formula; symmetry; case; theory; remark; isotropic hyperfine coupling constant of ⁶⁷Zn [MHz]; axial hyperfine parameter b(⁶⁷Zn) (where A∥ = a + 2b) [MHz]
wurtzite ZnO; P63mc; Cu incorporated on the Zn sublattice paired with a missing Zn atom, charge -1, spin 1, about Cs symmetry, nucleus: Zn with 4 O at 1.94 to 1.99 Å, 3.21 Å from the atom with the most spin, mean of 2 alike; DFT-HSE06; the isotropic part lacks core polarization; -5.39; -0.56